Simulation summary

Hf4SnS3Se7 [No. 156], -0.8% [1-100] uniaxial strain | rev-vdW-DF2 | volume per atom 24.1 A^3/atom
PS3F [Pc] | rev-vdW-DF2 | volume per atom 22.6 A^3/atom